Computed values

Within r²SCAN, Ta8Nb2Al [P-1] is found to have a colour CIELAB (L*) of 79, a colour CIELAB (a*) of 3, a colour CIELAB (b*) of 7 and a colour CIELAB (C*) of 7. Within r²SCAN, ordered La₂Mg₀.₅Zn₀.₅ [#123] is found to have a colour CIELAB (L*) of 85, a colour CIELAB (a*) of -1, a colour CIELAB (b*) of 2 and a colour CIELAB (C*) of 3. CaCuAg₂Al₂ [#65] was studied in r²SCAN, where its colour CIELAB (L*) equals 80, its colour CIELAB (a*) equals -2, its colour CIELAB (b*) equals 3 and its colour CIELAB (C*) equals 4. NpNi₂Ge₂ [#139] was studied in r²SCAN, where its colour CIELAB (L*) equals 71, its colour CIELAB (a*) equals 1, its colour CIELAB (b*) equals 4 and its colour CIELAB (C*) equals 5. Within r²SCAN+rVV10, AuTa₂S₆ [#12] is found to have a colour CIELAB (L*) of 63, a colour CIELAB (a*) of -3, a colour CIELAB (b*) of -5 and a colour CIELAB (C*) of 6. Ca₂Au₄AlSi₃ [#115] was studied in r²SCAN, where its colour CIELAB (L*) equals 73, its colour CIELAB (a*) equals 3, its colour CIELAB (b*) equals 0.00 and its colour CIELAB (C*) equals 3. Within r²SCAN, MgCo2IrC [P4/mmm] is found to have a colour CIELAB (L*) of 79, a colour CIELAB (a*) of -1, a colour CIELAB (b*) of 10 and a colour CIELAB (C*) of 10. Sr2Pt [C2/m] was studied in r²SCAN+rVV10, where its colour CIELAB (L*) equals 72, its colour CIELAB (a*) equals 0.00, its colour CIELAB (b*) equals 14 and its colour CIELAB (C*) equals 14. Within r²SCAN, ScMnGa₂ [#63] is found to have a colour CIELAB (L*) of 79, a colour CIELAB (a*) of 0.00, a colour CIELAB (b*) of 6 and a colour CIELAB (C*) of 6. Ti₅PdPt₂ [#115] was studied in r²SCAN, where its colour CIELAB (L*) equals 78, its colour CIELAB (a*) equals 4, its colour CIELAB (b*) equals 2 and its colour CIELAB (C*) equals 5. Within r²SCAN, Ba₂MgAu₃As₄ [#115] is found to have a colour CIELAB (L*) of 68, a colour CIELAB (a*) of -1, a colour CIELAB (b*) of -1 and a colour CIELAB (C*) of 1. LaPtAuSn₂ [#11] was studied in r²SCAN, where its colour CIELAB (L*) equals 76, its colour CIELAB (a*) equals -1, its colour CIELAB (b*) equals 3 and its colour CIELAB (C*) equals 3. Y4Rh2Cu [R-3m] was studied in r²SCAN, where its colour CIELAB (L*) equals 73, its colour CIELAB (a*) equals 6, its colour CIELAB (b*) equals 7 and its colour CIELAB (C*) equals 10. La₃Pd₄Ag₂ [#12] was studied in r²SCAN, where its colour CIELAB (L*) equals 74, its colour CIELAB (a*) equals 4, its colour CIELAB (b*) equals 4 and its colour CIELAB (C*) equals 5. Within r²SCAN, Ba2RhPtIn4 [Amm2] is found to have a colour CIELAB (L*) of 75, a colour CIELAB (a*) of 3, a colour CIELAB (b*) of 1 and a colour CIELAB (C*) of 3. Sr₂Pt₄GaSb₃ [#115] was studied in r²SCAN, where its colour CIELAB (L*) equals 77, its colour CIELAB (a*) equals -4, its colour CIELAB (b*) equals 11 and its colour CIELAB (C*) equals 12. Within r²SCAN, Sr3Pt7Al2 [R-3m] is found to have a colour CIELAB (L*) of 81, a colour CIELAB (a*) of -3, a colour CIELAB (b*) of 2 and a colour CIELAB (C*) of 4. FeNiRhZn [#216] was studied in r²SCAN, where its colour CIELAB (L*) equals 81, its colour CIELAB (a*) equals -2, its colour CIELAB (b*) equals -6 and its colour CIELAB (C*) equals 6. Within r²SCAN, LaRhS [#187] is found to have a colour CIELAB (L*) of 74, a colour CIELAB (a*) of -1, a colour CIELAB (b*) of 7 and a colour CIELAB (C*) of 7. YMn₂P₂ [#139] was studied in r²SCAN, where its colour CIELAB (L*) equals 74, its colour CIELAB (a*) equals 2, its colour CIELAB (b*) equals 2 and its colour CIELAB (C*) equals 3. YScNi₂ [#123] was studied in r²SCAN, where its colour CIELAB (L*) equals 70, its colour CIELAB (a*) equals 2, its colour CIELAB (b*) equals -1 and its colour CIELAB (C*) equals 2. ScFe₂B₂C [#139] was studied in r²SCAN, where its colour CIELAB (L*) equals 80, its colour CIELAB (a*) equals -1, its colour CIELAB (b*) equals 7 and its colour CIELAB (C*) equals 7. ordered YGa₂.₅Al₀.₅ [#139] was studied in r²SCAN, where its colour CIELAB (L*) equals 87, its colour CIELAB (a*) equals -2, its colour CIELAB (b*) equals 0.00 and its colour CIELAB (C*) equals 2. Sr₄Al₅ [#194] was studied in r²SCAN, where its colour CIELAB (L*) equals 79, its colour CIELAB (a*) equals -2, its colour CIELAB (b*) equals 5 and its colour CIELAB (C*) equals 6.